Calculated properties

orthorhombic ScFeRh$_{2}$Sb$_{2}$ (Pmn2$_{1}$); r²SCAN; Sc 3d orbital occupancy per atom: 1.8; centroid of the occupied Sc 3d PDOS (E$_{F}$ = 0): -2.09 eV; Fe 3d orbital occupancy per atom: 6.5; centroid of the occupied Fe 3d PDOS (E$_{F}$ = 0): -3.36 eV; Rh 4d orbital occupancy per atom: 8.5; centroid of the occupied Rh 4d PDOS (E$_{F}$ = 0): -2.83 eV